Calculated properties

Compound  Symmetry  Case  Theory  Result
Li2ReBr6  No. 148  -  r²SCAN+rVV10  energy of exfoliation 12.9 meV/Å^2
AgAlP2Se6  No. 149  -  r²SCAN+rVV10  energy of exfoliation 16.3 meV/Å^2
Si2Se  Cmcm  -  r²SCAN+D4  energy of exfoliation 15.1 meV/Å^2; exfoliation energy without dispersion correction 4.57 meV/Å^2
zirconium tungstate  No. 164  -  r²SCAN+rVV10  energy of exfoliation 34.0 meV/Å^2; exfoliation energy without dispersion correction 17.28 meV/Å^2
Bi2SeS2  No. 166  -  r²SCAN+D4  energy of exfoliation 15.0 meV/Å^2; exfoliation energy without dispersion correction 3.6 meV/Å^2
TbB  R-3m  -  r²SCAN+rVV10  energy of exfoliation 123.48 meV/Å^2
La2PoI2  No. 164  -  vdW-DF3-opt2  energy of exfoliation 14.06 meV/Å^2
melonite (nickel ditelluride)  -  -  r²SCAN+rVV10  energy of exfoliation 36.0 meV/Å^2
aluminum telluride  No. 166  -  r²SCAN+D4  energy of exfoliation 14.7 meV/Å^2; exfoliation energy without dispersion correction 3.52 meV/Å^2
titanium disulfide  No. 166  -  r²SCAN+rVV10  energy of exfoliation 21.3 meV/Å^2
VS2I2  No. 2  -  r²SCAN+D4  energy of exfoliation 11.1 meV/Å^2
Sr2PtZn  No. 160  -  r²SCAN+rVV10  energy of exfoliation 41.6 meV/Å^2; exfoliation energy without dispersion correction 33.77 meV/Å^2
RhGeTe4  C2/m  -  r²SCAN+rVV10  energy of exfoliation 30.8 meV/Å^2
PrIrI  P-3m1  -  r²SCAN+rVV10  energy of exfoliation 14.1 meV/Å^2; exfoliation energy without dispersion correction 1.9 meV/Å^2
GeAs2Se4  No. 166  -  r²SCAN+D4  energy of exfoliation 17.0 meV/Å^2; ionisation energy of a free-standing layer 5.279 eV; areal magnetization of an isolated monolayer 0 μB per nm²; calculated smallest direct bandgap minus fundamental bandgap of an isolated layer 0.06 eV; calculated ΔE_g (free-standing 1L − bulk) 0.19 eV
Si2Te  No. 63  -  r²SCAN+rVV10  energy of exfoliation 20.3 meV/Å^2; exfoliation energy without dispersion correction 5.64 meV/Å^2
tantalum triselenide  No. 11  -  r²SCAN+rVV10  energy of exfoliation 24.4 meV/Å^2; exfoliation energy without dispersion correction 5.55 meV/Å^2
Bi3TeS6  P21/m  -  r²SCAN+rVV10  energy of exfoliation 46.3 meV/Å^2; exfoliation energy without dispersion correction 28.9 meV/Å^2
Ta2Te  No. 129  -  vdW-DF3-opt2  energy of exfoliation 32.3 meV/Å^2
AuGeSe  No. 60  -  r²SCAN+D4  energy of exfoliation 23.4 meV/Å^2; exfoliation energy without dispersion correction 9.14 meV/Å^2
UCCl  No. 12  -  r²SCAN+rVV10  energy of exfoliation 16.1 meV/Å^2; exfoliation energy without dispersion correction 1.66 meV/Å^2
Bi2OS2  No. 129  -  r²SCAN+D4  energy of exfoliation 33.6 meV/Å^2; exfoliation energy without dispersion correction 19.4 meV/Å^2
distorted 1T-niobium ditelluride  -  -  r²SCAN+D4  energy of exfoliation 23.7 meV/Å^2; exfoliation energy without dispersion correction 10.28 meV/Å^2
Bi4As2S3  P-3m1  -  r²SCAN+D3  energy of exfoliation 20.1 meV/Å^2
CdI2-type hafnium disulfide  -  orbitals: Hf S  r²SCAN+D3  energy of exfoliation 20.5 meV/Å^2; Hf s-orbital character of the VBM in the freestanding monolayer 0.00 %; Hf d character at the valence band maximum of the free-standing monolayer 0.00 %; S s-orbital character of the VBM in the freestanding monolayer 0.00 %; S p contribution to the monolayer valence band maximum 98 %; Hf s-projected share of the lowest unoccupied states of the isolated monolayer 3 %
TaWS4  Pm  -  r²SCAN+rVV10  energy of exfoliation 24.4 meV/Å^2
1T'-tantalum ditelluride  -  -  r²SCAN+rVV10  energy of exfoliation 26.6 meV/Å^2; exfoliation energy without dispersion correction 8.82 meV/Å^2
AsO2  Pnma  -  r²SCAN+rVV10  energy of exfoliation 18.8 meV/Å^2
GdH2Cl  No. 166  -  r²SCAN+rVV10  energy of exfoliation 14.2 meV/Å^2
NiS2O6F2  No. 147  -  r²SCAN+U+rVV10  energy of exfoliation 12.6 meV/Å^2
ordered ZrSe1.5S1.5  No. 6  -  r²SCAN+D4  energy of exfoliation 15.2 meV/Å^2; ionisation energy of a free-standing layer 5.574 eV; areal magnetization of an isolated monolayer 0 μB per nm²; calculated smallest direct bandgap minus fundamental bandgap of an isolated layer 0.00 eV; calculated ΔE_g (free-standing 1L − bulk) 0.08 eV
CuAlP2Se6  No. 149  -  r²SCAN+rVV10  energy of exfoliation 17.3 meV/Å^2